Q: What does GGA-PBE give for Ag8SO3 (#216) (remark: doubtful: the cell and its end members may not have kept one structure)?
A: The formation energy referenced to the Pn-3m phases of Ag2O and Ag2S is 23.61 meV per atom.

Task: estimate the PBE+D3(BJ) result for Ga3TlGe4Te4 (#8).
Answer: average layer spacing d_avg 11.67 Å

Q: What does HSE03 give for SnPb4S2Te3(11-20) surface (#166) (d_slab = 4.4 Å)?
A: The ionization potential (IP) is 5.01 eV.

Task: estimate the DFT-LDA result for a two-dimensional crystal of Ge2PBr.
Answer: ionization potential (IP) 5.77 eV

Q: What does GGA-PBEsol give for TiHfS2Se2 (#10)?
A: The calculated E_gap is 0.00 eV.

Task: estimate the PBE0@PBE result for S substituting for Te (site 2 of 3) in WMoSeTe3 (P-3m1) (1 in 18) (remark: doubtful: the step to a band edge, which was taken from another method's bands, may not hold here).
Answer: calculated max. energy gap near EF 1.414 eV and calculated E_LUMO − E_HOMO 1.414 eV

Task: estimate the r²SCAN result for the (11-20) surface of InGaP2 (P3m1) (8.0 Å film).
Answer: E_vac − E_CBM 3.68 eV

Q: What does GGA-PBE give for the (100) facet of ZrO2 (zirconia) (#137) (d_slab = 5.4 Å)?
A: The E_vac − E_CBM is 2.09 eV.
Measurements on ZrO2 (phase not stated) find an electron affinity of 2.5 eV.

Q: What does WC give for neutral V_F (site 2 of 3) in InBF4 (indium(I) tetrafluoroborate) (#62) (24-atom supercell, referenced to the pure elements)?
A: The formation enthalpy is 6.10 eV.

Q: What does rev-vdW-DF2 give for ZrHf3N2 (#38)?
A: The mean atomic volume is 15.5 Å³ per atom.

Task: estimate the r²SCAN result for a (110)-oriented film of TaC (tantalum carbide) (≈8-Å-thick layer).
Answer: density of states within about 0.2 eV of the Fermi energy 0.268 states/eV per atom

Task: estimate the PW91 result for Pb_Ga in GaCd2CuSe4 (#121) (1-in-4 replacement) (remark: doubtful: it includes the strain energy of another functional's geometry).
Answer: ΔE_sub 1.08 eV

Q: What does r2SCAN+rVV10 give for orthorhombic KCNS?
A: The calculated smallest valence-to-conduction band gap at the same k-point is 4.454 eV.

Task: estimate the DFT-LDA result for neutral V_Si in C40 chromium disilicide (simulation box of 27 atoms).
Answer: maximum site-projected spin moment 0.527 μ_B

Q: What does PET-MAD-S 1.6 (machine-learned potential) give for Al_Ge (site 1 of 7) in SnGe7C4 (#8) (1-in-21 replacement)?
A: The ΔE_sub is -0.89 eV.

Q: What does MACE-MPA-0 (machine-learned potential) give for the (11-20) surface of YZnPO (R-3m) (9.6 Å film)?
A: The surface energy γ is 0.93 J m⁻².